CuIr8 (I4/mmm), (100) facet, 4.0 Å thick layer; HISS; electron work function 4.4 eV
Sn2AgAu3 (Cmcm), (010) facet, 7.6 Å thick layer; DFT-HSE06 (remark: doubtful); electron work function 4.1 eV
ZnRh2Ba (R-3m), (11-20) facet, 11.1 Å thick layer; DFT-PBEsol; electron work function 3.4 eV
YIrGe (Pnma), (110) surface, 5.4 Å film; DFT-HSE06; electron work function 3.5 eV
NbTe2 (P63/mmc), atomically thin sheet, layer count 2; rVV10 (remark: doubtful); electron work function 5.3 eV
MnFe4 (Fmmm), (010) surface, 7.8 Å film; DFT-PBEsol (remark: doubtful); electron work function 4.9 eV
Sn3Ge4C (P3m1), (11-20) facet, 6.1 Å thick layer; WC; electron work function 4.3 eV
ordered Ta0.5Nb0.5W (P4/mmm), (110) facet, 9.1 Å thick layer; DFT-r2SCAN; electron work function 4.8 eV
PtS2 (Fd-3m), (001) surface, 7.5 Å film; DFT-r2SCAN; electron work function 5.6 eV
AlAg3La (I4mm), (100) facet, 4.3 Å thick layer; r2SCAN+SOC; electron work function 3.7 eV
Zn2Pt3, (0001)-oriented film, approx. thickness: 11 Å, orientation: {111} (parent cubic basis), substitution: Ir for outermost Pt; LDA+SOC; electron work function 5.7 eV
post-perovskite IrCaO3, (110) facet, 12.1 Å thick layer; DFT-PBEsol; electron work function 4.8 eV